Calculated properties

When Ta7V6 (R-3m) is calculated with HSE06 hybrid DFT, the computed band gap is 0.0 eV.

We ran HSE06 hybrid DFT on tetragonal B2CS (I-42d) and found that its computed band gap is 2.2 eV.

We ran PBEsol+D3 on TlSe-type InGaSe2 and found that its computed band gap is 0.0 eV.

When a 2D form of triclinic Sb2S3 (P-1) (N = 2 layers) is calculated with HSE06+D3, the computed band gap is 3.0 eV. Measurements on bulk Sb2S3 (orthorhombic, Pnma) find a band gap of 1.72 eV (298 K, direct).

We ran HSEsol on the (10-10) facet of hexagonal Ti2TaZn6 (P6/mmm) (12.6 Å thick) and found that its computed band gap is 0.0 eV.

We ran DFT-LDA on trigonal Hf2N (P-3m1) and found that its computed band gap is 0.0 eV.

We ran DFT-LDA on tetragonal Zr5Ru4Ni (P4/mmm) and found that its computed band gap is 0.0 eV.

We ran HISS on hexagonal MgNi2Te3 (P6322) and found that its computed band gap is 0.0 eV.

We ran HSE06 hybrid DFT on the (100) facet of monoclinic In5P3Sb2 (C2) (19.4 Å thick) and found that its computed band gap is 1.3 eV.

When the (110) facet of tetragonal Mg2ZnN2 (I4/mmm) (11.1 Å thick) is calculated with rev-vdW-DF2, the computed band gap is 0.9 eV.

We ran mBEEF on hexagonal Hf3RhPd2Al3 (P-62m) and found that its computed band gap is 0.0 eV.

When the (10-10) facet of trigonal NbWMn4 (P-3m1) (12.2 Å thick) is calculated with r2SCAN meta-GGA, the computed band gap is 0.0 eV.